Relaxed structures from a DFT study of antisite disorder in Al3Zr (Pm-3m); long-range order parameter 0.00, where 1 is ordered and 0 random

They can include metastable forms, forms that only their symmetry keeps from distorting, and reference structures, such as a clean host or a free molecule. Many lattices were held, and may come from another functional. Learned potentials proposed many of the starting structures, and made any amorphous part.

A periodic cell (156 Al and 52 Zr atoms), relaxed in PBEsol with the lattice free:
208
Lattice="0.3823 -14.6032 -6.149 0.2327 -9.6937 9.1706 -18.9969 0.5048 0.0234" pbc="T T T"
Al -13.647 -13.833 -5.473
Al -15.941 -14.942 -4.841
Al 0.277 -12.543 -4.784
Zr -1.634 -14.793 -4.669
Al -13.638 -11.292 -4.727
Al -6.557 -14.783 -4.597
Al -9.107 -11.567 -4.582
Al -4.545 -11.488 -4.647
Al -11.3 -14.714 -4.511
Al -17.984 -14.298 -3.444
Al -16.346 -11.729 -3.363
Al 0.102 -10.308 -3.327
Al -4.277 -14.085 -3.224
Zr -2.172 -12.153 -3.204
Al -14.162 -9.133 -3.173
Al -9.142 -14.019 -3.101
Al -11.461 -12.195 -3.125
Al -4.466 -8.98 -3.105
Al -6.684 -17.291 -2.993
Al -2.187 -17.041 -2.994
Zr -6.775 -12.444 -3.036
Al -9.264 -9.027 -3.039
Al -11.42 -17.297 -2.852
Al -16.159 -16.816 -2.929
Al -6.92 -7.198 -2.939
Al -12.045 -7.019 -2.899
Al -14.246 -14.494 -2.802
Zr -13.991 -11.851 -1.863
Al -6.763 -14.923 -1.822
Al -1.911 -14.592 -1.78
Al -11.724 -9.617 -1.849
Al -9.122 -11.498 -1.688
Zr -16.649 -9.107 -1.738
Zr -16.84 -5.157 -1.654
Al -9.107 -16.459 -1.632
Zr -11.66 -14.704 -1.627
Zr -18.6 -12.147 -1.637
Al -4.431 -11.35 -1.592
Al -6.869 -9.665 -1.593
Zr -2.06 -9.58 -1.589
Al -9.653 -6.646 -1.563
Al -6.854 -4.646 -1.59
Al -1.98 -19.221 -1.451
Zr 0.314 -16.852 -1.511
Al -4.461 -16.437 -1.532
Al 0.04 -7.598 -1.505
Al -4.583 -6.515 -1.534
Al -13.779 -16.805 -1.428
Al -2.433 -4.76 -1.436
Zr -11.782 -4.43 -1.398
Al -14.53 -6.928 -1.323
Al -16.43 -14.165 -1.216
Zr -4.551 -13.937 -0.333
Al -2.023 -12.197 -0.293
Al -9.379 -9.024 -0.261
Zr -8.936 -13.958 -0.152
Zr -11.541 -11.938 -0.172
Zr -13.999 -9.404 -0.152
Al -7.161 -6.971 -0.224
Al 0.457 -19.454 -0.099
Al -6.689 -11.946 -0.085
Al -16.209 -11.612 -0.106
Al -4.407 -8.985 -0.097
Al -2.566 -2.441 -0.145
Al -9.116 -19.021 -0.004
Al -4.398 -18.745 -0.016
Al -2.088 -16.577 0.007
Al -13.899 -14.006 0.049
Al -16.553 -2.727 0.045
Zr -11.298 -17.222 0.082
Zr -6.853 -17.067 0.089
Al -16.215 -16.795 0.073
Al 0.231 -10.054 0.12
Zr -11.955 -7.174 0.106
Al -2.22 -7.198 0.093
Al -14.315 -4.593 0.052
Zr -9.186 -4.308 0.071
Al -7.1 -2.4 0.072
Al -13.776 -19.021 0.224
Al -4.812 -4.236 0.155
Al 0.049 -14.719 0.311
Al -16.865 -7.087 0.277
Zr -0.048 -5.237 0.277
Al -11.291 -2.313 0.341
Al -9.079 -11.296 1.144
Zr -6.86 -9.307 1.299
Zr -18.181 -21.378 1.448
Al -4.246 -21.242 1.412
Al -6.69 -19.659 1.429
Zr -1.877 -19.042 1.442
Al -13.66 -16.34 1.411
Al -11.402 -14.556 1.39
Zr -4.168 -11.486 1.389
Al -16.339 -9.421 1.413
Al -4.74 -6.732 1.439
Zr -13.944 -1.957 1.433
Al -16.179 -19.349 1.526
Al -6.746 -14.595 1.544
Al -18.549 -11.845 1.452
Al -13.915 -11.674 1.524
Al -2.027 -9.574 1.537
Al -11.798 -4.753 1.536
Al -2.466 -4.713 1.541
Al -4.678 -1.837 1.514
Al -8.95 -21.378 1.622
Al 0.38 -17.155 1.571
Zr -4.332 -16.261 1.596
Al -16.188 -14.204 1.568
Al -2.365 -14.129 1.619
Al -11.351 -9.483 1.574
Al -14.391 -6.864 1.57
Al -0.188 -2.659 1.614
Al -13.48 -21.817 1.655
Al -9.069 -16.187 1.702
Zr -9.286 -6.913 1.723
Al -7.046 -5.011 1.716
Zr -11.541 -19.731 1.756
Al -16.608 -4.915 1.823
Al -9.167 -1.874 1.797
Al 0.065 -7.552 1.854
Al -16.11 -16.728 2.837
Zr -1.917 -21.685 2.946
Zr -9.007 -18.746 2.894
Al -11.31 -17.004 2.938
Al -9.078 -13.844 2.931
Zr -11.358 -11.999 2.854
Zr -6.858 -11.978 2.874
Al -4.419 -9.014 2.884
Al -3.892 -23.722 2.994
Al 0.368 -19.696 3.017
Zr -4.393 -18.789 2.979
Al -13.933 -18.749 3.044
Al -6.737 -16.983 3.033
Al 0.029 -14.79 2.998
Al -13.824 -13.943 3.007
Al -16.269 -11.727 2.974
Zr -13.91 -9.189 2.983
Al -14.187 -4.346 2.993
Zr -8.647 -23.904 3.055
Al -6.568 -21.883 3.126
Al -15.874 -21.807 3.139
Al -4.655 -13.826 3.059
Al -1.819 -11.904 3.076
Al -11.828 -7.183 3.104
Zr -2.308 -7.05 3.119
Al -9.519 -4.308 3.079
Zr -4.734 -4.34 3.108
Al -11.053 -22.069 3.234
Al -2.035 -16.801 3.189
Zr -18.605 -9.519 3.158
Al -9.047 -9.406 3.229
Al -6.872 -7.38 3.238
Al -0.043 -4.97 3.204
Al -16.47 -7.41 3.278
Al -13.6 -16.394 4.199
Al -4.348 -11.391 4.336
Al -16.315 -19.076 4.437
Zr -11.391 -14.509 4.446
Zr -16.518 -14.239 4.402
Al -1.92 -19.242 4.536
Al -4.441 -16.271 4.527
Al -6.879 -14.465 4.532
Al -2.258 -14.421 4.473
Al -14.164 -6.626 4.466
Al -11.278 -19.178 4.632
Al -11.557 -9.722 4.602
Al -6.597 -9.721 4.627
Al -2.038 -9.477 4.583
Al -9.478 -6.87 4.623
Zr -7.233 -5.137 4.65
Zr -6.658 -19.332 4.702
Zr -18.501 -16.813 4.699
Zr -9.046 -16.328 4.708
Al -18.505 -11.983 4.716
Al -9.102 -11.696 4.665
Al -18.747 -6.908 4.677
Al -4.616 -6.654 4.741
Zr -13.935 -11.631 4.777
Al -16.126 -9.799 4.771
Al -11.893 -5.057 4.831
Zr -16.458 -4.738 4.754
Al -15.794 -16.699 5.603
Al -13.824 -8.954 5.777
Al -11.45 -12.089 5.895
Al -6.763 -12.097 5.919
Al -4.448 -13.834 6.02
Zr -2.179 -12.017 6.026
Al -2.063 -16.783 6.054
Zr -14.006 -14.401 6.085
Al -2.077 -7.034 6.114
Al -0.016 -14.788 6.184
Zr -18.446 -9.428 6.163
Al -4.282 -9.103 6.166
Al -11.59 -7.459 6.228
Al -6.953 -7.517 6.189
Al -16.209 -7.31 6.187
Al -9.068 -13.984 6.28
Al -9.357 -9.214 6.262
Al -16.266 -12.146 6.363
Al -9.294 -11.633 7.518
Al -4.633 -11.587 7.645
Al -6.673 -9.784 7.63
Al -13.844 -12.05 7.714
Zr -15.643 -9.706 7.744
Al -1.807 -9.602 7.66
Zr 0.225 -12.377 7.814
Zr -11.977 -9.907 7.803
Al -18.264 -9.329 9.079

A periodic cell (156 Al and 52 Zr atoms), relaxed in PBEsol with the lattice free:
208
Lattice="-12.6149 -8.5777 -3.7197 -8.5052 3.7679 12.4856 -3.6969 12.5826 -8.3824" pbc="T T T"
Al -14.028 3.995 -9.455
Zr -7.606 8.706 -8.802
Al -11.929 8.221 -8.293
Al -9.654 6.602 -8.22
Al -11.543 4.541 -7.971
Zr -13.926 6.332 -7.878
Zr -13.176 -0.201 -7.455
Al -10.913 1.892 -7.428
Al -15.122 1.964 -7.43
Al -8.817 4.092 -7.417
Al -15.916 4.478 -7.352
Al -7.381 6.71 -6.591
Al -5.474 8.758 -6.647
Al -3.65 11.014 -6.583
Al -16.028 7.576 -6.352
Zr -9.769 8.937 -6.358
Al -7.4 10.777 -6.375
Al -11.56 6.616 -6.178
Al -13.397 4.232 -6.078
Al -17.439 1.056 -5.901
Zr -13.5 8.903 -5.911
Al -13.149 -2.514 -5.685
Al -10.945 -0.208 -5.651
Zr -8.554 1.657 -5.705
Al -17.967 3.752 -5.653
Al -15.151 -0.283 -5.537
Al -13.183 1.733 -5.372
Al -10.61 3.954 -5.103
Al -7.851 4.287 -4.85
Zr -5.627 2.368 -4.642
Al -9.174 6.618 -4.624
Al -17.341 6.069 -4.468
Al -13.839 6.375 -4.541
Al -3.981 8.48 -4.501
Zr -5.346 11.229 -4.451
Al -15.568 3.991 -4.426
Zr -5.582 5.935 -4.271
Zr -7.1 8.677 -4.336
Al -11.47 8.431 -4.207
Al -2.466 6.235 -3.878
Al -9.231 10.494 -3.938
Al -12.897 -4.703 -3.845
Al -10.964 -2.335 -3.841
Zr -19.827 4.72 -3.8
Al -14.974 -2.788 -3.69
Al -11.027 1.658 -3.655
Zr -15.776 8.386 -3.672
Al -16.864 -0.577 -3.62
Al -9.114 -0.154 -3.586
Zr -10.85 -6.788 -3.486
Al -13.92 10.446 -3.535
Al -7.628 12.571 -3.474
Zr -13.223 -0.358 -3.409
Al -17.836 2.266 -3.376
Al -15.156 1.708 -3.226
Zr -13.077 3.744 -3.166
Al -11.184 5.882 -2.966
Al -8.207 2.391 -2.882
Zr -6.414 0.072 -2.815
Zr -2.646 3.816 -2.333
Al -15.398 5.863 -2.293
Zr -9.591 8.147 -2.289
Al -11.532 10.421 -2.305
Al -4.266 1.609 -2.204
Al -20.193 2.366 -2.093
Al -5.866 3.772 -2.115
Zr -8.308 5.355 -2.111
Zr -13.136 7.833 -2.05
Al -10.431 -4.493 -1.972
Zr -8.711 -2.369 -1.974
Zr -18.037 7.406 -2.006
Al -12.905 -2.798 -1.944
Al -10.55 3.439 -1.8
Al -4.299 6.043 -1.751
Al -6.517 7.558 -1.816
Al -13.877 -7.861 -1.726
Al -15.037 -4.905 -1.719
Al -17.743 4.51 -1.689
Al -10.948 -0.519 -1.617
Al -9.523 12.282 -1.596
Al -16.755 -2.48 -1.538
Zr -7.437 10.262 -1.384
Al -15.456 -0.119 -1.251
Zr -15.838 10.422 -1.329
Al -12.841 1.634 -1.23
Al -20.236 5.673 -1.215
Al -12.521 -5.665 -1.078
Al -14.985 3.317 -0.875
Al -8.389 0.297 -0.807
Al -17.197 1.881 -0.797
Al -6.19 -2.078 -0.72
Al -4.149 -0.341 -0.28
Al -13.597 5.54 -0.318
Al -20.372 8.128 -0.31
Al -11.791 12.325 -0.279
Al -2.321 1.86 -0.188
Al -13.368 10.057 -0.198
Al -9.986 14.583 -0.184
Al -13.138 -0.791 -0.114
Al -6.117 1.524 -0.123
Al -8.327 3.347 -0.111
Zr -10.731 5.755 -0.089
Al -18.308 9.796 -0.011
Al -10.986 -2.812 0.106
Al -4.309 3.694 0.061
Al -8.381 7.537 0.096
Zr -15.643 7.723 0.075
Zr -10.312 9.761 0.111
Al -10.519 1.534 0.222
Al -6.237 5.741 0.211
Al -13.949 -3.746 0.36
Zr -16.92 -4.49 0.488
Al -18.123 6.273 0.521
Zr -22.427 6.429 0.541
Al -19.524 1.643 0.628
Al -21.189 3.894 0.582
Al -17.616 -0.339 0.733
Zr -14.541 -6.508 0.808
Al -8.306 -1.75 0.893
Al -12.653 7.811 0.874
Al -17.311 3.791 1.022
Al -15.507 -1.867 1.066
Al -12.978 3.285 1.089
Zr -14.032 12.398 1.404
Zr -14.974 1.038 1.459
Al -15.682 10.083 1.678
Zr -9.837 12.534 1.705
Al -11.941 14.453 1.735
Al -6.068 -0.635 1.847
Zr -8.196 1.336 1.949
Zr -8.431 5.4 1.891
Zr -6.316 8.399 1.906
Al -6.173 3.517 2.01
Zr -4.091 1.349 2.099
Al -10.319 7.554 2.09
Zr -20.494 9.753 2.104
Al -12.242 0.972 2.196
Al -10.531 3.475 2.217
Al -12.012 10.532 2.153
Al -18.698 11.891 2.185
Al -17.881 8.377 2.322
Zr -12.783 -2.07 2.353
Al -10.288 -0.731 2.387
Al -20.075 6.515 2.404
Al -16.898 -6.262 2.544
Al -17.554 1.655 2.633
Al -19.594 -0.198 2.712
Al -21.5 1.922 2.652
Al -15.158 3.668 2.692
Al -22.742 4.527 2.659
Zr -12.901 5.686 2.696
Al -17.599 -2.543 2.782
Al -14.868 7.819 2.786
Zr -15.018 -4.097 3.044
Al -19.428 3.802 2.971
Zr -17.082 5.764 3.123
Al -7.971 -1.31 3.531
Zr -9.624 9.999 3.483
Al -15.271 -1.047 3.574
Al -6.314 5.907 3.692
Al -14.147 14.417 3.668
Al -8.213 7.618 3.826
Al -12.149 8.253 3.889
Al -14.034 10.438 3.921
Al -10.288 5.584 4.022
Zr -11.881 12.673 3.993
Al -6.165 1.432 4.115
Zr -8.226 3.468 4.061
Al -10.214 1.394 4.192
Zr -12.704 3.038 4.322
Al -17.561 -0.116 4.645
Al -15.143 1.507 4.575
Al -19.364 -2.436 4.735
Al -21.478 -0.723 4.658
Zr -12.53 -0.256 4.652
Al -17.218 3.443 4.796
Al -19.544 1.613 4.928
Al -14.859 5.203 4.862
Al -16.821 -5.034 5.065
Al -14.22 -2.591 5.279
Zr -14.426 7.952 5.518
Al -12.371 5.789 5.582
Al -9.972 8.072 5.704
Zr -11.743 10.331 5.849
Al -8.113 1.49 6.028
Al -10.269 3.676 6.045
Zr -16.929 -2.386 6.13
Zr -8.238 5.848 6.069
Al -6.447 3.72 6.192
Al -19.043 -4.516 6.51
Al -14.82 -0.412 6.581
Al -10.285 -0.089 6.602
Al -21.262 -2.665 6.697
Al -14.906 3.349 6.708
Al -19.259 -0.621 6.803
Al -12.659 1.325 6.841
Zr -17.125 1.574 6.946
Al -12.087 7.967 7.295
Al -12.487 3.802 7.729
Al -10.602 5.792 7.894
Al -10.27 2.117 8.197
Al -8.361 3.947 8.17
Al -17.056 -0.785 8.536
Al -14.985 1.281 8.711
Al -13.033 -0.393 8.972
Al -12.482 2.007 9.891
Al -10.478 3.979 10.125
Al -8.639 3.721 12.052

A periodic cell (156 Al and 52 Zr atoms), relaxed in PBEsol with the lattice free:
208
Lattice="-4.338 12.753 -0.1799 -0.1528 0.1921 -15.6692 -17.1359 -4.1785 -0.105" pbc="T T T"
Al -17.476 0.371 -15.781
Al -14.498 6.858 -15.793
Zr -6.922 10.803 -15.815
Zr -10.792 10.907 -15.839
Al -4.667 4.229 -15.669
Al -8.876 4.394 -15.694
Al -6.759 6.248 -15.698
Al -2.54 6.297 -15.658
Al -10.848 2.507 -15.61
Al -12.719 4.512 -15.526
Al -17.357 4.444 -15.393
Al -10.8 6.621 -15.425
Al -8.858 8.619 -15.438
Zr -15.172 2.376 -15.249
Al -19.487 8.979 -14.841
Al -17.185 -2.052 -14.733
Al -16.956 6.91 -14.436
Al -15.204 8.982 -14.179
Al -4.506 10.76 -14.229
Al -13.102 -1.853 -14.101
Al -19.718 4.475 -14.093
Al -8.96 -1.708 -14.01
Al -15.434 -0.055 -13.971
Al -2.025 0.336 -13.971
Al -7.031 0.369 -13.964
Al -4.757 2.026 -14.005
Al -6.829 4.215 -13.908
Al -4.458 6.379 -13.935
Zr -6.383 8.514 -13.887
Al -11.393 9.008 -13.946
Zr -14.869 4.841 -13.789
Al -10.939 0.4 -13.697
Zr -17.798 2.201 -13.627
Al -2.583 4.167 -13.627
Zr -4.544 -0.743 -13.509
Al -8.84 2.252 -13.54
Al -12.808 2.533 -13.52
Al -12.953 6.838 -13.456
Zr -10.744 4.606 -13.393
Al -8.426 6.442 -13.304
Al -19.4 7.05 -12.999
Zr -8.884 9.257 -12.522
Al -1.163 2.194 -12.257
Al -17.306 8.664 -12.304
Al -6.605 11.026 -12.336
Zr -15.337 -2.319 -12.167
Al -4.94 3.891 -12.166
Zr -17.526 4.998 -12.187
Al -15.304 2.535 -12.089
Al -11.084 11.212 -12.069
Zr -13.377 0.089 -12.035
Al -10.815 7.237 -12.013
Al -4.463 12.49 -11.958
Al -11.299 -1.754 -11.927
Al -15.196 6.892 -11.873
Al -4.38 9.075 -11.927
Zr -13.368 9.342 -11.923
Al -16.935 0.18 -11.76
Al -2.752 6.916 -11.752
Al -3.476 1.098 -11.709
Al -9.015 -0.236 -11.555
Al -12.991 4.358 -11.512
Zr -5.883 6.519 -11.533
Zr -6.427 1.434 -11.37
Zr -8.04 4.147 -11.428
Zr -10.743 2.224 -11.276
Zr -2.568 4.051 -10.639
Al -8.554 6.934 -10.455
Al -10.643 4.996 -10.448
Zr -8.782 11.41 -10.361
Zr -19.365 8.24 -10.273
Al -6.736 9.093 -10.34
Zr -17.601 2.417 -10.125
Zr -12.933 7.083 -10.071
Al -10.671 9.121 -10.122
Al -13.375 -2.116 -9.979
Al -19.415 4.843 -10.027
Al -17.34 -2.275 -9.912
Zr -15.284 4.547 -9.949
Al -15.312 9.015 -9.855
Al -4.503 10.703 -9.859
Al -15.312 -0.158 -9.836
Zr -13.474 2.036 -9.786
Al -17.135 6.648 -9.765
Al -2.059 -0.083 -9.655
Al -5.682 4.306 -9.703
Al -8.724 1.497 -9.513
Al -3.766 6.453 -9.385
Al -12.933 10.386 -9.392
Zr -10.947 -0.604 -9.265
Al -4.259 1.835 -9.34
Al -6.728 -0.226 -9.136
Al -17.632 0.008 -8.474
Zr -8.676 4.308 -8.472
Zr -12.637 4.545 -8.394
Al -10.923 2.241 -8.308
Zr -6.538 6.808 -8.348
Al -8.585 8.825 -8.323
Al -6.628 2.354 -8.237
Zr -10.527 6.774 -8.223
Al -13.495 -0.171 -7.952
Al -15.665 2.215 -7.999
Al -3.609 4.169 -7.966
Al -17.357 4.55 -7.955
Al -4.368 8.682 -7.978
Zr -19.572 6.598 -7.872
Al -14.996 6.755 -7.933
Al -4.449 12.61 -7.903
Zr -15.502 -2.2 -7.797
Zr -17.331 8.768 -7.826
Zr -6.493 10.621 -7.783
Al -4.231 -0.168 -7.52
Al -18.972 2.34 -7.517
Al -12.796 8.45 -7.513
Zr -2.027 1.859 -7.448
Zr -10.618 10.551 -7.437
Al -8.781 -0.495 -7.322
Al -10.66 -2.463 -7.073
Al -13.126 2.258 -6.658
Al -6.411 4.429 -6.465
Al -11.197 0.276 -6.369
Al -8.654 2.301 -6.379
Al -6.599 0.466 -6.289
Al -4.615 2.341 -6.269
Al -10.564 4.352 -6.329
Al -4.414 6.378 -6.331
Al -8.487 6.325 -6.211
Zr -14.915 4.5 -6.079
Al -12.677 6.282 -6.024
Al -17.275 6.547 -6.039
Al -6.455 8.343 -5.998
Al -15.304 0.19 -5.946
Al -1.858 4.181 -5.909
Al -19.329 4.648 -5.848
Al -10.522 8.221 -5.837
Al -19.492 8.608 -5.797
Al -8.478 10.118 -5.816
Zr -13.17 -1.845 -5.652
Al -16.965 2.556 -5.65
Al -4.316 10.55 -5.749
Al -12.856 10.235 -5.581
Al -1.823 -0.213 -5.54
Al -17.118 -2.163 -5.384
Zr -14.971 8.172 -5.297
Zr -4.441 -0.019 -4.543
Al -12.591 3.885 -4.401
Zr -2.315 6.423 -4.377
Al -10.768 -1.627 -4.284
Al -8.545 0.152 -4.261
Al -10.49 2.233 -4.343
Al -4.393 4.354 -4.319
Al -10.643 10.612 -4.324
Al -2.414 2.102 -4.237
Al -6.533 2.165 -4.185
Al -8.497 4.185 -4.245
Zr -12.948 0.72 -4.069
Al -10.568 6.089 -4.106
Al -17.182 0.36 -3.981
Al -6.595 6.189 -4.019
Al -8.56 8.139 -3.956
Al -4.55 8.202 -4.026
Al -17.415 8.612 -3.972
Zr -6.463 10.386 -3.992
Zr -17.107 4.778 -3.807
Al -12.578 8.019 -3.842
Al -15.086 -1.524 -3.682
Al -15.085 2.713 -3.715
Al -19.318 6.626 -3.695
Al -4.415 12.553 -3.706
Al -14.383 5.874 -3.616
Zr -12.946 10.61 -2.643
Al -12.718 -1.704 -2.409
Al -15 8.679 -2.378
Al -10.719 0.263 -2.306
Zr -4.377 2.291 -2.263
Al -19.585 4.116 -2.316
Al -2.267 4.298 -2.254
Al -8.704 10.59 -2.331
Al -6.465 -0.027 -2.238
Al -2.42 0.066 -2.227
Al -8.655 2.175 -2.237
Al -6.62 4.17 -2.15
Al -19.51 8.883 -2.154
Zr -17.379 -1.889 -2.146
Al -10.596 4.115 -2.132
Al -10.611 8.536 -2.093
Al -4.481 10.23 -2.066
Al -15.12 0.646 -2.011
Zr -4.389 6.058 -2.009
Zr -17.454 2.304 -1.909
Al -12.955 2.504 -1.851
Al -12.319 6.153 -1.919
Al -8.82 6.236 -1.923
Zr -6.645 8.167 -1.885
Al -16.533 6.563 -1.738
Al -15.078 4.279 -1.451
Al -17.147 8.878 -0.688
Al -14.846 -1.599 -0.633
Zr -19.137 6.39 -0.622
Al -4.583 12.512 -0.631
Al -12.854 8.783 -0.457
Al -10.788 -1.916 -0.406
Al -4.392 0.098 -0.427
Al -6.652 2.052 -0.363
Zr -8.838 0.144 -0.276
Zr -12.762 0.235 -0.188
Al -2.403 2.243 -0.176
Al -4.282 8.341 -0.219
